the reaction Mo(NH2)Cl4* → Mo(NH)Cl4* + H* on Mo/N-terminated β-Mo2N(001) by rev-vdW-DF2 (remark: this method puts whole depositions too far uphill) -> reaction energy at infinite separation of the adsorbed species 0.02 eV
gas-phase dissociation Ir(EtCp)(CO)2 → Ir(EtCp)(CO) + CO by PBE0-D3(BJ)//ωB97X-D3(BJ) (remark: not checked against measurements; a ground state's spin is unsure) -> 0 K bond dissociation energy 3.09 eV
Zr(NEtMe)4 adsorbed on bare AlN(10-10), coverage 0.59 per nm², intact by r2SCAN+rVV10 (remark: partly dissociated, with a bond stretched by over 18%) -> shortest bond from adsorbate Zr to surface N 2.22 Å, shortest bond from adsorbate N to surface Al 1.93 Å, largest change in Zr-N bond length on adsorption 0.476 Å, largest change in C-N bond length on adsorption 0.050 Å, largest change in C-H bond length on adsorption 0.024 Å
process e⁻ + SiCl2(OSiH3) → SiCl2⁻ + SiH3O (DEA, gas phase) by CCSD(T)//ωB97X-D3(BJ) (remark: not checked against measurements) -> 0 K thermochemical limit for the reaction 2.68 eV
the reaction CH2C(CH2)N* → CH2CN* + CH2* on Ni-terminated δ-Ni2Si(100) (axes b < a < c) by harmonic transition-state theory on r2SCAN+rVV10//rev-vdW-DF2 (remark: the same calculation in rev-vdW-DF2 missed its lab check on barriers) -> log10(kf/s⁻¹) at 200 °C -0.7, log10(kf/s⁻¹) at 300 °C 1.8, log10(kf/s⁻¹) at 400 °C 3.5, 300 °C reverse rate constant per site at unit coverages, log10(k/s⁻¹) 3.7
amorphous InGaZnO4, In atom (with a share of the trapped electrons; neighbours O at 2.12, 2.14 and 2.17 Å; nearest metal Zn at 2.62 Å; 2.55 Å from the defect) at interstitial H (charge -1; as a hydroxyl; nearest metals In at 2.6 Å, Zn at 2.6 Å, Ga at 2.7 Å, Ga at 2.8 Å and In at 3.0 Å) by HSE06 on r2SCAN geometries (remark: such values missed their lab check, which had only other elements; a learned potential made the glass; metals trap two of the electrons, and in HSE06 such forms are almost never as stable as charge +1; includes a lasting rearrangement of the glass) -> ¹¹⁵In quadrupolar coupling constant C_Q -389 MHz, quadrupolar asymmetry parameter ηQ 0.43
gas-phase ion-pair formation e⁻ + AlMe2(SiCl3) → AlMe(SiCl3)⁺ + CH3⁻ + e⁻ by r2SCAN-D4//ωB97X-D3(BJ) (remark: not checked against measurements) -> 0 K thermochemical limit for the reaction 10.08 eV
OH-terminated α-Al2O3(0001) with a bridging-OH coverage of 15.3 per nm², reaction O-H* + AlMe3 → O-AlMe2* + CH4 (first ligand exchange), 1.37 nm² supercell by r2SCAN+rVV10 -> transition-state interatomic distance of the H–C bond made in the reaction 1.50 Å, transition-state interatomic distance of the Al–O bond made in the reaction 1.98 Å, TS bond length of the O–H bond that is cleaved 1.15 Å, TS bond length of the Al–C bond that is cleaved 2.17 Å, lower bound on the size of the imaginary frequency along the reaction coordinate at the TS 926 cm-1